crystal & symmetry & system & functional & remark & result & measured \\
\hline
SnTe$_2$ & Pa$\bar{3}$, #205 & - & DFT-r2SCAN & - & density 5.64 g/cm³; energy above competing phases 72 meV/atom; cohesive energy 2.71 eV/atom; states at Fermi level 0.11 per eV per atom & - \\
LiNi$_4$CrO$_6$ & C2/m, #12 & (131) face & RPBE & - & adsorption energy of H by RPBE 0.25 eV & - \\
ScAlO$_3$ perovskite & Pnma, #62 & - & DFT-r2SCAN & - & density 4.29 g/cm³; energy above competing phases 15 meV/atom; cohesive energy 6.80 eV/atom & density 4.28 g/cm³ (perovskite) \\
Pt$_8$GaAs & P4/m, #83 & - & r2SCAN+rVV10 & - & density 18.51 g/cm³; energy above competing phases 178 meV/atom; cohesive energy 5.61 eV/atom; states at Fermi level 1.05 per eV per atom & - \\
Si$_4$O$_5$(PO$_4$)$_2$ & P1, #1 & - & DFT-r2SCAN & - & magnetic moment 0.00 μB per atom & - \\
FeB-type TiSi & - & (210) face & RPBE & - & adsorption energy of C by RPBE 2.69 eV & - \\
Ca$_7$Bi$_2$S$_{10}$ & P1, #1 & - & DFT-r2SCAN & - & magnetic moment 0.00 μB per atom & - \\
Cs$_2$NaGaAs$_2$ & Ibam, #72 & (100) face & HSE06, as a correction to r2SCAN+rVV10 & - & ionisation energy by HSE06 2.32 eV; electron affinity by HSE06 0.36 eV & - \\
Ba16TiOsW6O40 & Cm & (001) surface & DFT-r2SCAN & may be polar & surface energy 0.56 J/m² & - \\
Na$_2$W$_3$S$_4$ & R$\bar{3}$, #148 & - & DFT-HSE06 & - & theoretical band gap 2.32 eV & - \\
ordered Hf$_{0.5}$Ti$_{0.5}$O$_2$ & I4$_1$/a, #88 & - & DFT-r2SCAN & - & theoretical band gap 3.70 eV & Hf0.5Ti0.5O2 (orthorhombic, Pbcn): optical gap 3.42 eV (film, as deposited, indirect allowed transition, XPS Hf:Ti 0.48:0.52, optical absorption) \\
Ba$_2$BeSiO$_2$N$_2$ & Cmc2$_1$, #36 & - & r2SCAN+rVV10 & - & formation energy -2.12 eV per atom & - \\
Be$_7$HgPo$_4$Te$_4$ & C2, #5 & - & DFT-r2SCAN & - & formation energy -0.25 eV per atom & - \\
KInHfTeSe$_6$ & P312, #149 & - & r2SCAN+rVV10 & - & volume 31.3 Å³ per atom & - \\
GaHf$_7$Ge$_{15}$AsO$_{48}$ & P1, #1 & - & DFT-HSE06 & - & theoretical band gap 4.36 eV & - \\
SrIr$_2$As$_2$ & I4/mmm, #139 & (105) face & r2SCAN+rVV10 & - & work function 3.35 eV & - \\